First-principles data

tetragonal Ca<sub>2</sub>TaPt<sub>4</sub>Ge<sub>3</sub> (calcium tantalum platinum germanide) in P-4m2 | r2SCAN | volume: 18.8 Å³/atom
orthorhombic Y<sub>5</sub>Mn<sub>2</sub>C<sub>7</sub> (yttrium manganese carbide) in Cmmm | r2SCAN | principal component of the electric field gradient at the manganese site: -7.38 ×10²¹ V/m² | electric field gradient asymmetry η at the manganese nucleus: 0.23 | modulus of the manganese nuclear quadrupole coupling e²Qq/h: 58.9 MHz | Mn NQR frequency ν<sub>NQR</sub> (highest line): 17.5 MHz
trigonal KBaVF<sub>6</sub> (potassium barium vanadium fluoride) in P3m1 | HSE06 | calculated band gap: 3.64 eV
Y2Co2O7 in R-3 | r²SCAN+U | m*<sub>DOS</sub> (electrons): 0.76 m₀ | N<sub>c</sub> at 300 K: 1.7e+19 per cm³ | gap to the next-higher conduction band in the same spin channel: 0.17 eV | energy separation to the opposite-spin conduction band minimum: 0.03 eV | valence-band hole effective mass: 4.4 m₀ | hole density-of-states effective mass: 4.7 m₀
monoclinic BaSr<sub>2</sub>Au<sub>2</sub> intermetallic in P2<sub>1</sub>/m | r2SCAN | principal component of the electric field gradient at the barium site: 10.2 ×10²¹ V/m² | electric field gradient asymmetry η at the barium nucleus: 0.02 | modulus of the barium nuclear quadrupole coupling e²Qq/h: 58.4 MHz | Ba NQR frequency ν<sub>NQR</sub> (highest line): 29.2 MHz
monoclinic Ca<sub>3</sub>SiO<sub>4</sub>Cl<sub>2</sub> in P2<sub>1</sub>/c | r2SCAN | bulk modulus −V(∂P/∂V): 42.6 GPa
monoclinic Cs<sub>3</sub>Na<sub>2</sub>InI<sub>6</sub> (cesium sodium indium iodide) in C2/m | r²SCAN+rVV10 | volume: 45.0 Å³/atom
rhombohedral RaAsH in R3m | r²SCAN+rVV10 shifted to the HSE06 gap | n(E ⊥ c) at 589 nm: 3.01 | n<sub>c</sub>(589 nm): 2.72